Computed values

Q: What does DFT-HSE06 give for PbLi₂GeS₄ (No. 121)?
A: The ω_max(Γ) in HSE06 without LO-TO splitting is 399 cm^-1, the HSE06 integrated intensity of the strongest infrared band is 1427 km/mol per formula unit, the ΣI_IR/V (all modes, HSE06) is 23.05 km/mol per Å³, the relative contribution of the most intense peak to the total infrared intensity at the HSE06 level is 37 % and the frequency ω of the mode with the highest IR intensity at the HSE06 level is 373 cm^-1.